interstitial chlorine in amorphous indium gallium zinc oxide (In:Ga:Zn = 4:1:1), at a site where it rests at charge -1 as a chloride ion, with Cl bonded to In at 2.60 Å, In at 2.77 Å, In at 2.85 Å, In at 2.87 Å, Fermi level at the conduction band minimum, against ½Cl2 by r2SCAN meta-GGA (remark: a learned potential made the glass; not checked against measurements; one site in one model) -> energy of formation for charge state -1 -0.52 eV